{"formula": "V₂RhGa intermetallic", "sg": "I4/mmm, tetragonal", "case": "(100) slab, 10.3 Å film", "xc": "HSEsol", "remark": "doubtful: it includes the strain energy of another functional's geometry", "surface energy per unit area [J/m2]": 2.7}
{"formula": "Mg₂CdS₂Se(010)", "sg": "Cmc2₁, orthorhombic", "case": "10.7 Å film", "xc": "r²SCAN", "surface energy per unit area [J/m2]": 0.5}
{"formula": "WPd₅Cu₄ intermetallic", "sg": "P4/mmm, tetragonal", "case": "(110) slab, 7.9 Å film", "xc": "SG4", "remark": "doubtful: it includes the strain energy of another functional's geometry", "surface energy per unit area [J/m2]": 2.1}
{"formula": "BaPdNiGa intermetallic", "sg": "R3m, rhombohedral", "case": "(112̄0) slab, 4.3 Å film", "xc": "HSE06", "remark": "doubtful: it includes the strain energy of another functional's geometry", "surface energy per unit area [J/m2]": 0.9}
{"formula": "U2TlSe6", "sg": "Immm", "case": "(100) surface, 5.9 Å film", "xc": "GGA-PBEsol", "surface energy per unit area [J/m2]": 0.9}
{"formula": "Sc₂ZrCo₃ intermetallic", "sg": "P4/mmm, tetragonal", "case": "(101) slab, 11.8 Å film", "xc": "HSE06", "remark": "doubtful: it includes the strain energy of another functional's geometry", "surface energy per unit area [J/m2]": 2.2}
{"formula": "RhPd4Ni4", "sg": "I4/mmm", "case": "(110) surface, 22.4 Å film", "xc": "r²SCAN", "surface energy per unit area [J/m2]": 1.7}
{"formula": "V₃Cr₄ intermetallic", "sg": "R3m, rhombohedral", "case": "(112̄0) slab, 8.1 Å film", "xc": "r²SCAN", "surface energy per unit area [J/m2]": 3.2}
{"formula": "V₃Cr₂ intermetallic", "sg": "I4/mmm, tetragonal", "case": "(001) slab, 21.8 Å film", "xc": "SevenNet-0 (machine-learned potential)", "surface energy per unit area [J/m2]": 2.9}
{"formula": "ScAl2", "sg": "P63/mmc", "case": "(10-10) surface, 9.2 Å film", "xc": "HSE06", "remark": "doubtful: it includes the strain energy of another functional's geometry", "surface energy per unit area [J/m2]": 1.4}
{"formula": "TaNb₁₀ intermetallic", "sg": "C2/m, monoclinic", "case": "(100) slab, 16.2 Å film", "xc": "HSE12s", "remark": "doubtful: it includes the strain energy of another functional's geometry", "surface energy per unit area [J/m2]": 2.4}
{"formula": "Cu8Si", "sg": "I4/mmm", "case": "(110) surface, 16.0 Å film", "xc": "HSE06", "remark": "doubtful: it includes the strain energy of another functional's geometry", "surface energy per unit area [J/m2]": 1.5}